Simulation summary

[LAK] rhombohedral Mo3Te4 in R-3, No. 148, r2SCAN-relaxed structure: ballistic-limit conductance per cross-sectional area, current crossing the (0001) plane = 0.0507 ×10¹⁵ S/m², ballistic-limit conductance per cross-sectional area, current crossing the (10-10) plane = 0.0775 ×10¹⁵ S/m², ballistic-limit conductance per cross-sectional area, current crossing the (11-20) plane = 0.0762 ×10¹⁵ S/m², ballistic-limit conductance per cross-sectional area, current crossing the (10-11) plane = 0.0663 ×10¹⁵ S/m²
[HSE06 hybrid DFT] tetragonal IrO2 in P4_2/mnm, No. 136, r2SCAN-relaxed structure: ballistic-limit conductance per cross-sectional area, current crossing the (001) plane = 0.484 ×10¹⁵ S/m², ballistic-limit conductance per cross-sectional area, current crossing the (100) plane = 0.687 ×10¹⁵ S/m², ballistic-limit conductance per cross-sectional area, current crossing the (110) plane = 0.653 ×10¹⁵ S/m², ballistic-limit conductance per cross-sectional area, current crossing the (101) plane = 0.555 ×10¹⁵ S/m², ballistic-limit conductance per cross-sectional area, current crossing the (111) plane = 0.594 ×10¹⁵ S/m²
[r²SCAN + SOC] ScAuGe in P63mc, r2SCAN structure (remark: its Fermi surface is small, so slight doping could change this greatly): ballistic-limit conductance per cross-sectional area, current crossing the (0001) plane = 0.0448 ×10¹⁵ S/m², ballistic-limit conductance per cross-sectional area, current crossing the (10-10) plane = 0.0482 ×10¹⁵ S/m², ballistic-limit conductance per cross-sectional area, current crossing the (11-20) plane = 0.0475 ×10¹⁵ S/m², ballistic-limit conductance per cross-sectional area, current crossing the (10-11) plane = 0.0485 ×10¹⁵ S/m²
[DFT (PBEsol)] hexagonal Zr5CuSb3 in P6_3/mcm, No. 193, r2SCAN-relaxed structure: ballistic-limit conductance per cross-sectional area, current crossing the (0001) plane = 0.484 ×10¹⁵ S/m², ballistic-limit conductance per cross-sectional area, current crossing the (10-10) plane = 0.200 ×10¹⁵ S/m², ballistic-limit conductance per cross-sectional area, current crossing the (11-20) plane = 0.204 ×10¹⁵ S/m², ballistic-limit conductance per cross-sectional area, current crossing the (10-11) plane = 0.408 ×10¹⁵ S/m²
[RPBE] L21 Cu2ScAl (remark: not checked against measurements): ballistic-limit conductance per cross-sectional area, current crossing the (001) plane = 0.569 ×10¹⁵ S/m², ballistic-limit conductance per cross-sectional area, current crossing the (110) plane = 0.590 ×10¹⁵ S/m², ballistic-limit conductance per cross-sectional area, current crossing the (111) plane = 0.631 ×10¹⁵ S/m², orientation-averaged ballistic conductance per unit area = 0.600 ×10¹⁵ S/m²
[r²SCAN + SOC] orthorhombic HfNiP in Pnma, No. 62, r2SCAN cell and atomic positions, with c > a > b: ballistic-limit conductance per cross-sectional area, current crossing the (111) plane = 0.336 ×10¹⁵ S/m²
[r2SCAN meta-GGA] cubic Li3Au in Fm-3m, No. 225, r2SCAN-relaxed structure (remark: the lattice has imaginary phonons at 295 K in one or more functionals): ballistic-limit conductance per cross-sectional area, current crossing the (001) plane = 0.631 ×10¹⁵ S/m², ballistic-limit conductance per cross-sectional area, current crossing the (110) plane = 0.572 ×10¹⁵ S/m², ballistic-limit conductance per cross-sectional area, current crossing the (111) plane = 0.610 ×10¹⁵ S/m²
[DFT (PBEsol)] tetragonal RbAu4In2 in I4/mcm, No. 140, r2SCAN-relaxed structure: ballistic-limit conductance per cross-sectional area, current crossing the (001) plane = 0.522 ×10¹⁵ S/m², ballistic-limit conductance per cross-sectional area, current crossing the (100) plane = 0.301 ×10¹⁵ S/m², ballistic-limit conductance per cross-sectional area, current crossing the (110) plane = 0.290 ×10¹⁵ S/m², ballistic-limit conductance per cross-sectional area, current crossing the (101) plane = 0.436 ×10¹⁵ S/m², ballistic-limit conductance per cross-sectional area, current crossing the (111) plane = 0.404 ×10¹⁵ S/m²
[r²SCAN + SOC] orthorhombic PtGe2 in Pnnm, No. 58, after r2SCAN structural relaxation, unit cell with c < a < b: ballistic-limit conductance per cross-sectional area, current crossing the (111) plane = 0.390 ×10¹⁵ S/m²
[HSE06 hybrid DFT] tetragonal WSi2 (remark: not checked against measurements): ballistic-limit conductance per cross-sectional area, current crossing the (001) plane = 0.119 ×10¹⁵ S/m², ballistic-limit conductance per cross-sectional area, current crossing the (100) plane = 0.120 ×10¹⁵ S/m², ballistic-limit conductance per cross-sectional area, current crossing the (110) plane = 0.124 ×10¹⁵ S/m², ballistic-limit conductance per cross-sectional area, current crossing the (101) plane = 0.134 ×10¹⁵ S/m², ballistic-limit conductance per cross-sectional area, current crossing the (111) plane = 0.129 ×10¹⁵ S/m², orientation-averaged ballistic conductance per unit area = 0.133 ×10¹⁵ S/m²
[DFT (PBEsol)] orthorhombic YOsB2 in Pnma, No. 62, r2SCAN cell and atomic positions, with c > a > b: ballistic-limit conductance per cross-sectional area, current crossing the (001) plane = 0.223 ×10¹⁵ S/m², ballistic-limit conductance per cross-sectional area, current crossing the (100) plane = 0.281 ×10¹⁵ S/m², ballistic-limit conductance per cross-sectional area, current crossing the (010) plane = 0.241 ×10¹⁵ S/m², ballistic-limit conductance per cross-sectional area, current crossing the (110) plane = 0.258 ×10¹⁵ S/m², ballistic-limit conductance per cross-sectional area, current crossing the (101) plane = 0.244 ×10¹⁵ S/m², ballistic-limit conductance per cross-sectional area, current crossing the (011) plane = 0.236 ×10¹⁵ S/m²
[LAK] tetragonal BaPtSn3 in I4mm, No. 107, r2SCAN-relaxed structure: ballistic-limit conductance per cross-sectional area, current crossing the (001) plane = 0.283 ×10¹⁵ S/m², ballistic-limit conductance per cross-sectional area, current crossing the (100) plane = 0.367 ×10¹⁵ S/m², ballistic-limit conductance per cross-sectional area, current crossing the (110) plane = 0.364 ×10¹⁵ S/m², ballistic-limit conductance per cross-sectional area, current crossing the (101) plane = 0.364 ×10¹⁵ S/m², ballistic-limit conductance per cross-sectional area, current crossing the (111) plane = 0.363 ×10¹⁵ S/m²
[DFT (PBEsol)] Mg2Ni3Si Laves phase (remark: not checked against measurements): ballistic-limit conductance per cross-sectional area, current crossing the (0001) plane = 0.663 ×10¹⁵ S/m², ballistic-limit conductance per cross-sectional area, current crossing the (10-10) plane = 0.330 ×10¹⁵ S/m², ballistic-limit conductance per cross-sectional area, current crossing the (11-20) plane = 0.323 ×10¹⁵ S/m², ballistic-limit conductance per cross-sectional area, current crossing the (10-11) plane = 0.350 ×10¹⁵ S/m², orientation-averaged ballistic conductance per unit area = 0.447 ×10¹⁵ S/m²
[LAK] cubic La3Se4 in I-43d, No. 220, r2SCAN-relaxed structure (remark: without dispersion, so weakly bound layers or chains may lie too far apart): ballistic-limit conductance per cross-sectional area, current crossing the (001) plane = 0.280 ×10¹⁵ S/m², ballistic-limit conductance per cross-sectional area, current crossing the (110) plane = 0.286 ×10¹⁵ S/m², ballistic-limit conductance per cross-sectional area, current crossing the (111) plane = 0.300 ×10¹⁵ S/m²
[r²SCAN + SOC] Al8Mo3 in C2/m (remark: not checked against measurements; it has a gap in HSE06, so may be no metal): ballistic-limit conductance per cross-sectional area, current crossing the (111) plane = 0.0144 ×10¹⁵ S/m², orientation-averaged ballistic conductance per unit area = 0.0165 ×10¹⁵ S/m²
[DFT (PBEsol)] hexagonal Mg5Hg3 in P6_3/mcm, No. 193, r2SCAN-relaxed structure: ballistic-limit conductance per cross-sectional area, current crossing the (0001) plane = 0.495 ×10¹⁵ S/m², ballistic-limit conductance per cross-sectional area, current crossing the (10-10) plane = 0.447 ×10¹⁵ S/m², ballistic-limit conductance per cross-sectional area, current crossing the (11-20) plane = 0.448 ×10¹⁵ S/m², ballistic-limit conductance per cross-sectional area, current crossing the (10-11) plane = 0.487 ×10¹⁵ S/m²